Calculated properties

compound	space group	case	method	remark	activation energy of diffusion at a fixed vacancy concentration [eV]
MoSi2	I4/mmm	Ni migration by the vacancy mechanism, on Mo's site, paired with a vacancy of Mo	optB86b-vdW on r2SCAN geometries	the same calculation in r2SCAN missed its lab check; may not be converged with the cell's size; an upper bound	5.50
hexagonal TaSi2	P6_222	tungsten diffusion by exchange with a vacancy, on Ta's site, paired with a vacancy of Ta	r²SCAN	this method missed its lab check; a lower path may be missing	5.85
tetragonal WSi2	I4/mmm	nickel diffusion by exchange with a vacancy, on Si's site, paired with a vacancy of Si	optB86b-vdW on r2SCAN geometries	the same calculation in r2SCAN missed its lab check; may not be converged with the cell's size; a lower, disordered structure isn't counted	0.90
hexagonal ZrB2	P6/mmm	copper diffusion by exchange with a vacancy, on Zr's site, paired with a vacancy of Zr	r²SCAN	this method missed its lab check; may not be converged with the cell's size; an upper bound	4.25
tetragonal Ti2N	P4_2/mnm	manganese diffusion by exchange with a vacancy, on Ti's site, paired with a vacancy of Ti	RPBE on r2SCAN geometries	the same calculation in r2SCAN missed its lab check	1.88
cubic TaC	Fm-3m	lithium diffusion by exchange with a vacancy, on Ta's site, paired with a vacancy of Ta	RPBE on r2SCAN geometries	the same calculation in r2SCAN missed its lab check; the lowest pair isn't fully relaxed; may not be converged with the cell's size	4.75
cubic TiN	Fm-3m	platinum diffusion by exchange with a vacancy, on N's site, paired with a vacancy of N	r²SCAN	this method missed its lab check	3.45
hexagonal TaN	P-6m2	silver diffusion by exchange with a vacancy, on Ta's site, paired with a vacancy of Ta	r²SCAN	this method missed its lab check	2.46
orthorhombic NiSi	Pnma	lithium diffusion by exchange with a vacancy, on Si's site, paired with a vacancy of Si, axes b < a < c	RPBE on r2SCAN geometries	the same calculation in r2SCAN missed its lab check	1.22
cubic ScAl3	Pm-3m	gold diffusion by exchange with a vacancy, on Al's site, paired with a vacancy of Al	RPBE on r2SCAN geometries	the same calculation in r2SCAN missed its lab check	1.00
NiAl	Pm-3m	Ag migration by the vacancy mechanism, on Ni's site, paired with a vacancy of Ni	r²SCAN	this method missed its lab check; an upper bound	2.71
hexagonal TiB2	P6/mmm	ruthenium diffusion by exchange with a vacancy, on Ti's site, paired with a vacancy of Ti	optB86b-vdW on r2SCAN geometries	the same calculation in r2SCAN missed its lab check; may not be converged with the cell's size	4.93
hexagonal WC	P-6m2	magnesium diffusion by exchange with a vacancy, on W's site, paired with a vacancy of W	r²SCAN	this method missed its lab check; may not be converged with the cell's size	2.79
tetragonal Ta4N3	I4/mmm	V_Ta-mediated Al_Ta diffusion, an ordered alloy	PBEsol on r2SCAN geometries	the same calculation in r2SCAN missed its lab check	3.67
trigonal W2C	P-31m	molybdenum diffusion by exchange with a vacancy, on W's site, paired with a vacancy of W	RPBE on r2SCAN geometries	the same calculation in r2SCAN missed its lab check	2.72
hexagonal VN	P-6m2	ruthenium diffusion by exchange with a vacancy, on N's site, paired with a vacancy of N	optB86b-vdW on r2SCAN geometries	the same calculation in r2SCAN missed its lab check; an upper bound; a lower path may be missing	2.08